Simulation summary

| Formula | Space group | Method | Result |
|---|---|---|---|
| C6H6NO6P | P21, no. 4 | r2SCAN+rVV10 shifted to the HSE06 gap | static index of refraction (electronic only) 1.76; optical permittivity ε_opt 3.11; n at 589 nm 1.82; optical anisotropy Δn in the long-wavelength limit 0.267; birefringence at a wavelength of 589 nm 0.305; νd 16 |
| CaAl2Se4 | P4/nbm, no. 125 | r2SCAN+rVV10 shifted to the HSE06 gap | static index of refraction (electronic only) 2.35; optical permittivity ε_opt 5.52; n at 589 nm 2.46; optical anisotropy Δn in the long-wavelength limit 0.102; birefringence at a wavelength of 589 nm 0.117; νd 18 |
| Li3La2PuSe6 | C2/m, no. 12 | r2SCAN+rVV10 shifted to the HSE06 gap | static index of refraction (electronic only) 2.37; optical permittivity ε_opt 5.62; n at 589 nm 2.50; optical anisotropy Δn in the long-wavelength limit 0.122; birefringence at a wavelength of 589 nm 0.154; direct absorption onset at α = 1 μm⁻¹ 2.62 eV |
| AuPuBr4 | C2/c, no. 15 | r2SCAN+rVV10 shifted to the HSE06 gap | static index of refraction (electronic only) 1.92; optical permittivity ε_opt 3.67; n at 589 nm 1.96; optical anisotropy Δn in the long-wavelength limit 0.192; birefringence at a wavelength of 589 nm 0.213; νd 26 |